First-principles data

MgCa3C4N8 [R-3m] by DFT-PBEsol -> bulk modulus 79 GPa
Ba3SiS [Imma] by DFT-r2SCAN -> bulk modulus 28 GPa